Calculations on CdI in P-3m1, #164 with r2SCAN+rVV10 yield an atomic volume of 37.1 Å³/atom.
Calculations on AlB2-type niobium diboride (treated as non-magnetic) with r²SCAN yield a modulus of elasticity in shear of 210 GPa and a tensile modulus of 510 GPa. When NbB2 (P6/mmm) is measured, the Young's modulus is 637.43 GPa (293 K).
Calculations on TaGdBa2Se6 in P21/c, #14 with PBE yield a largest local moment of 6.88 μB, a Js of 0.28 T and an energy of the lowest non-ferromagnetic order relative to the ferromagnetic state of 0.0 meV per magnetic atom.
Calculations on HgSrSiTe4 in I222, #23 with r²SCAN yield a calculated bandgap energy of 0.43 eV.